First-principles data

Compound	Space group	Functional	Result
La-Pt-Cu compound LaPtCu2	#160	DFT-r2SCAN	400–700 nm absorption cross section per volume of a sphere in water in the small-particle limit 17 μm²/μm³; 700–1350 nm absorption cross section per volume of a sphere in water in the small-particle limit 6.0 μm²/μm³
KLaUS4	Imma	r2SCAN+rVV10	m_e* (DOS) 5.1 m₀; effective density of states in the conduction band at room temperature 2.9e+20 cm⁻³; energy offset of the next same-spin conduction band 0.00 eV; m_h 3.7 m₀; m*_DOS,h 5.1 m₀; effective density of states in the valence band at room temperature 2.9e+20 cm⁻³